Calculated properties

Ti6AuGa5 (Immm)
functional: r²SCAN
remark: metallic, and in good metals electrons carry most of the heat
bulk over shear modulus: 1.74
longitudinal sound speed: 5.51 km/s
transverse sound speed: 3.15 km/s
mean sound speed: 3.50 km/s
Debye temperature: 415 K
minimum lattice thermal conductivity: 1.0 W/(m K)

HfMn3Rh4 (Im-3m)
functional: r²SCAN
remark: metallic, and in good metals electrons carry most of the heat
bulk over shear modulus: 2.13
longitudinal sound speed: 5.32 km/s
transverse sound speed: 2.86 km/s
mean sound speed: 3.19 km/s
Debye temperature: 387 K
minimum lattice thermal conductivity: 1.0 W/(m K)

RuLa4 (I41/amd, tetragonal)
functional: r²SCAN
remark: metallic, and in good metals electrons carry most of the heat
bulk over shear modulus: 2.00
longitudinal sound speed: 2.88 km/s
transverse sound speed: 1.58 km/s
mean sound speed: 1.76 km/s
Debye temperature: 161 K
minimum lattice thermal conductivity: 0.32 W/(m K)

AuPt2Ba6N (R3, rhombohedral)
functional: r²SCAN
remark: metallic, and in good metals electrons carry most of the heat
bulk over shear modulus: 2.84
longitudinal sound speed: 2.59 km/s
transverse sound speed: 1.27 km/s
mean sound speed: 1.42 km/s
Debye temperature: 128 K
minimum lattice thermal conductivity: 0.26 W/(m K)

Pt5RhNi4 (P4/mmm, tetragonal)
functional: r²SCAN
remark: metallic, and in good metals electrons carry most of the heat
bulk over shear modulus: 2.26
longitudinal sound speed: 4.84 km/s
transverse sound speed: 2.55 km/s
mean sound speed: 2.86 km/s
Debye temperature: 358 K
minimum lattice thermal conductivity: 0.98 W/(m K)

R-13 (CClF3) (Cmc21, orthorhombic)
functional: r²SCAN+rVV10
bulk over shear modulus: 1.92
longitudinal sound speed: 2.59 km/s
transverse sound speed: 1.44 km/s
mean sound speed: 1.60 km/s
Debye temperature: 192 K
minimum lattice thermal conductivity: 0.49 W/(m K)

BiPdSr (Pnma, orthorhombic)
functional: r²SCAN+rVV10
remark: metallic, and in good metals electrons carry most of the heat
bulk over shear modulus: 2.14
longitudinal sound speed: 3.43 km/s
transverse sound speed: 1.84 km/s
mean sound speed: 2.06 km/s
Debye temperature: 207 K
minimum lattice thermal conductivity: 0.45 W/(m K)

TiNbTe4 (P2/m)
functional: r²SCAN+rVV10
remark: metallic, and in good metals electrons carry most of the heat
bulk over shear modulus: 1.44
longitudinal sound speed: 3.09 km/s
transverse sound speed: 1.86 km/s
mean sound speed: 2.05 km/s
Debye temperature: 203 K
minimum lattice thermal conductivity: 0.42 W/(m K)

ZnPtRhSr2 (Imm2, orthorhombic)
functional: r²SCAN
remark: metallic, and in good metals electrons carry most of the heat
bulk over shear modulus: 2.28
longitudinal sound speed: 3.77 km/s
transverse sound speed: 1.99 km/s
mean sound speed: 2.22 km/s
Debye temperature: 233 K
minimum lattice thermal conductivity: 0.53 W/(m K)

InAu3Pd (Cmcm, orthorhombic)
functional: r²SCAN
remark: metallic, and in good metals electrons carry most of the heat
bulk over shear modulus: 4.75
longitudinal sound speed: 3.43 km/s
transverse sound speed: 1.39 km/s
mean sound speed: 1.58 km/s
Debye temperature: 181 K
minimum lattice thermal conductivity: 0.51 W/(m K)

Ba2Cu3VS6 (C2/c)
functional: r²SCAN
bulk over shear modulus: 2.39
longitudinal sound speed: 3.82 km/s
transverse sound speed: 1.98 km/s
mean sound speed: 2.22 km/s
Debye temperature: 236 K
minimum lattice thermal conductivity: 0.55 W/(m K)

Nb2Si (P-62m, hexagonal)
functional: r²SCAN
remark: metallic, and in good metals electrons carry most of the heat
bulk over shear modulus: 2.81
longitudinal sound speed: 6.31 km/s
transverse sound speed: 3.10 km/s
mean sound speed: 3.48 km/s
Debye temperature: 407 K
minimum lattice thermal conductivity: 1.1 W/(m K)

Mg5Ca3Si8O24 (P1, triclinic)
functional: r²SCAN
bulk over shear modulus: 1.58
longitudinal sound speed: 7.88 km/s
transverse sound speed: 4.62 km/s
mean sound speed: 5.12 km/s
Debye temperature: 687 K
minimum lattice thermal conductivity: 1.9 W/(m K)

gadolinium tungstate (Gd2W3O12) (C2/c, monoclinic)
functional: r²SCAN
bulk over shear modulus: 2.04
longitudinal sound speed: 4.10 km/s
transverse sound speed: 2.23 km/s
mean sound speed: 2.49 km/s
Debye temperature: 309 K
minimum lattice thermal conductivity: 0.83 W/(m K)

Co3Dy2Si5 (C2/c, monoclinic)
functional: r²SCAN
remark: metallic, and in good metals electrons carry most of the heat
bulk over shear modulus: 1.57
longitudinal sound speed: 6.16 km/s
transverse sound speed: 3.61 km/s
mean sound speed: 4.01 km/s
Debye temperature: 489 K
minimum lattice thermal conductivity: 1.3 W/(m K)

Zn4AuBa5 (P4/mmm, tetragonal)
functional: r²SCAN
remark: metallic, and in good metals electrons carry most of the heat
bulk over shear modulus: 1.63
longitudinal sound speed: 2.82 km/s
transverse sound speed: 1.64 km/s
mean sound speed: 1.82 km/s
Debye temperature: 168 K
minimum lattice thermal conductivity: 0.33 W/(m K)

Sn2Cu4Zr3 (P-62m, hexagonal)
functional: r²SCAN
remark: metallic, and in good metals electrons carry most of the heat
bulk over shear modulus: 2.01
longitudinal sound speed: 5.12 km/s
transverse sound speed: 2.80 km/s
mean sound speed: 3.12 km/s
Debye temperature: 357 K
minimum lattice thermal conductivity: 0.88 W/(m K)

copper iron tin sulfide (Cu2FeSnS4) (P-42m, tetragonal)
functional: r²SCAN
bulk over shear modulus: 2.54
longitudinal sound speed: 5.08 km/s
transverse sound speed: 2.58 km/s
mean sound speed: 2.89 km/s
Debye temperature: 319 K
minimum lattice thermal conductivity: 0.78 W/(m K)

FeNi2Te3 (P21/m, monoclinic)
functional: r²SCAN+rVV10
remark: metallic, and in good metals electrons carry most of the heat
bulk over shear modulus: 1.98
longitudinal sound speed: 2.97 km/s
transverse sound speed: 1.63 km/s
mean sound speed: 1.82 km/s
Debye temperature: 196 K
minimum lattice thermal conductivity: 0.45 W/(m K)

SrGe2S5 (Fd-3m, cubic)
functional: r²SCAN+rVV10
bulk over shear modulus: 1.91
longitudinal sound speed: 4.39 km/s
transverse sound speed: 2.44 km/s
mean sound speed: 2.72 km/s
Debye temperature: 278 K
minimum lattice thermal conductivity: 0.61 W/(m K)

SnMgSr (P4/nmm, tetragonal)
functional: r²SCAN
remark: metallic, and in good metals electrons carry most of the heat
bulk over shear modulus: 1.36
longitudinal sound speed: 4.26 km/s
transverse sound speed: 2.59 km/s
mean sound speed: 2.86 km/s
Debye temperature: 274 K
minimum lattice thermal conductivity: 0.54 W/(m K)

Pt2SeS3 (C2/m, monoclinic)
functional: r²SCAN+rVV10
bulk over shear modulus: 1.82
longitudinal sound speed: 3.19 km/s
transverse sound speed: 1.79 km/s
mean sound speed: 2.00 km/s
Debye temperature: 217 K
minimum lattice thermal conductivity: 0.50 W/(m K)

Cr2YBa2F11 (P32, trigonal)
functional: r²SCAN+U
bulk over shear modulus: 2.69
longitudinal sound speed: 4.39 km/s
transverse sound speed: 2.19 km/s
mean sound speed: 2.46 km/s
Debye temperature: 299 K
minimum lattice thermal conductivity: 0.81 W/(m K)

TiMo11 (Cmmm)
functional: r²SCAN
remark: metallic, and in good metals electrons carry most of the heat
bulk over shear modulus: 2.22
longitudinal sound speed: 6.50 km/s
transverse sound speed: 3.45 km/s
mean sound speed: 3.86 km/s
Debye temperature: 460 K
minimum lattice thermal conductivity: 1.2 W/(m K)

Ir4FeCa2Ge3 (P-4m2, tetragonal)
functional: r²SCAN
remark: metallic, and in good metals electrons carry most of the heat
bulk over shear modulus: 2.73
longitudinal sound speed: 4.60 km/s
transverse sound speed: 2.28 km/s
mean sound speed: 2.56 km/s
Debye temperature: 293 K
minimum lattice thermal conductivity: 0.75 W/(m K)

ThAsTe (P4/nmm, tetragonal)
functional: r²SCAN+rVV10
remark: metallic, and in good metals electrons carry most of the heat
bulk over shear modulus: 2.10
longitudinal sound speed: 3.89 km/s
transverse sound speed: 2.10 km/s
mean sound speed: 2.35 km/s
Debye temperature: 232 K
minimum lattice thermal conductivity: 0.50 W/(m K)

Bi4TiHf (I422, tetragonal)
functional: r²SCAN+rVV10
remark: metallic, and in good metals electrons carry most of the heat
bulk over shear modulus: 2.24
longitudinal sound speed: 3.35 km/s
transverse sound speed: 1.77 km/s
mean sound speed: 1.98 km/s
Debye temperature: 202 K
minimum lattice thermal conductivity: 0.45 W/(m K)

SbOSe (C2, monoclinic)
functional: r²SCAN+rVV10
bulk over shear modulus: 1.72
longitudinal sound speed: 2.66 km/s
transverse sound speed: 1.52 km/s
mean sound speed: 1.69 km/s
Debye temperature: 182 K
minimum lattice thermal conductivity: 0.41 W/(m K)

Pt3Fe2Mo (P4/mmm, tetragonal)
functional: r²SCAN
remark: metallic, and in good metals electrons carry most of the heat
bulk over shear modulus: 1.99
longitudinal sound speed: 5.09 km/s
transverse sound speed: 2.79 km/s
mean sound speed: 3.11 km/s
Debye temperature: 382 K
minimum lattice thermal conductivity: 1.0 W/(m K)

L21 InAu2Ce
functional: r²SCAN
remark: metallic, and in good metals electrons carry most of the heat
bulk over shear modulus: 4.98
longitudinal sound speed: 3.01 km/s
transverse sound speed: 1.20 km/s
mean sound speed: 1.36 km/s
Debye temperature: 143 K
minimum lattice thermal conductivity: 0.38 W/(m K)

Al3Cu2NiHf3 (P-62m, hexagonal)
functional: r²SCAN
remark: metallic, and in good metals electrons carry most of the heat
bulk over shear modulus: 1.75
longitudinal sound speed: 5.27 km/s
transverse sound speed: 3.01 km/s
mean sound speed: 3.34 km/s
Debye temperature: 396 K
minimum lattice thermal conductivity: 1.0 W/(m K)

In6LaBa5 (Immm, orthorhombic)
functional: r²SCAN
remark: metallic, and in good metals electrons carry most of the heat
bulk over shear modulus: 1.94
longitudinal sound speed: 2.93 km/s
transverse sound speed: 1.62 km/s
mean sound speed: 1.80 km/s
Debye temperature: 161 K
minimum lattice thermal conductivity: 0.31 W/(m K)